Simulation summary

Q: What does DFT (PBEsol) give for a MgSc2O(0001) slab (R-3m, No. 166)?
A: The E_surf is 1.23 J m⁻².

Task: estimate the r2SCAN+rVV10 result for an α-AlTi3C2(10-10) slab.
Answer: E_surf 2.40 J m⁻²

Q: What does DFT (r2SCAN) give for a MnP-type VAs(210) slab?
A: The E_surf is 1.46 J m⁻².

Task: estimate the DFT (r2SCAN) result for a V8MnCa7O16(13-1) slab (C2, No. 5) (remark: may be polar).
Answer: E_surf 1.23 J m⁻²

Task: estimate the DFT (r2SCAN) result for a NiZr5Sb9(131) slab (P4/n, No. 85) (nonmagnetic calculation).
Answer: E_surf 0.93 J m⁻²

Q: What does r2SCAN+U give for the (112) surface of Bi2NiMnO6 (C2/c)?
A: The E_surf is 1.02 J m⁻².

Task: estimate the r2SCAN+rVV10 result for the (10-1) surface of ScGa7Se20 (Cm).
Answer: E_surf 0.14 J m⁻²

Q: What does r2SCAN+rVV10 give for a PdTe(101) slab (P4_2/m, No. 84)?
A: The E_surf is 0.66 J m⁻².

Task: estimate the r2SCAN+rVV10 result for an AuHg8Cu16Si7Te24S8(11-1) slab (P1, No. 1).
Answer: E_surf 0.48 J m⁻²

Q: What does r2SCAN+rVV10 give for an Al2ZnGeN4(111) slab (I-42m, No. 121) (remark: may be polar)?
A: The E_surf is 2.91 J m⁻².

Task: estimate the DFT (r2SCAN) result for an OsMnTi2(211) slab (Fm-3m, No. 225).
Answer: E_surf 2.61 J m⁻²

Q: What does DFT (r2SCAN) give for a Zn3Ag2Y(11-22) slab (P6/mmm, No. 191)?
A: The E_surf is 1.29 J m⁻².

Q: What does DFT (r2SCAN) give for a (100)-oriented surface of tephroite (Mn2SiO4)?
A: The E_surf is 0.77 J m⁻².

Task: estimate the r2SCAN+U result for a Ni3Zn4Mg24SrO32(001) slab (I4/mmm, No. 139).
Answer: E_surf 0.87 J m⁻²

Task: estimate the DFT (r2SCAN) result for a Zn8Ca7SrO16(10-1) slab (Cm, No. 8).
Answer: E_surf 1.03 J m⁻²

Task: estimate the DFT (r2SCAN) result for the (103) surface of WGe2 (Pnma).
Answer: E_surf 1.75 J m⁻²